DFT results

Task: estimate the rev-vdW-DF2 result for the surface reaction SiClN(C(CH3)(NCH3))(CH3)(ads) → SiN(C(CH3)(NCH3))(CH3)(ads) + Cl(ads) on RuSi(110) (CsCl structure type, Ru/Si termination) (remark: this method missed its lab check; the surface itself rearranges).
Answer: energy barrier for the surface reaction from the adsorbed initial state 1.03 eV

Task: estimate the optB88-vdW//rev-vdW-DF2 result for the reaction SiClI* → SiCl* + I* on Si-terminated NbSi2(10-12) (remark: the same calculation in rev-vdW-DF2 missed its lab check; the saddle has no imaginary mode on a rigid slab; the surface itself rearranges; the top lies below the separated reactants or products).
Answer: energy barrier for the surface reaction from the adsorbed initial state -0.04 eV

Task: estimate the optB88-vdW//rev-vdW-DF2 result for SiH2F2* dissociation to SiH2F* and F* on Mo/Si-terminated t-MoSi2(110) (remark: the same calculation in rev-vdW-DF2 missed its lab check; it probably has a faster way to split).
Answer: energy barrier for the surface reaction from the adsorbed initial state 0.72 eV and transition-state energy referenced to the vapor-phase reactant -0.41 eV

Q: What does rev-vdW-DF2 give for the reaction RhCp(CO)2* → Rh(cyclo[CCHCHCHCH])(CO)2* + H* on Rh(211) (remark: this method missed its lab check; a bond is so stretched that an adsorbate may be little more than its pieces; the barrier may be too low, as DFT didn't follow the whole path; it probably has a faster way to split)?
A: The energy barrier for the surface reaction from the adsorbed initial state is 0.51 eV.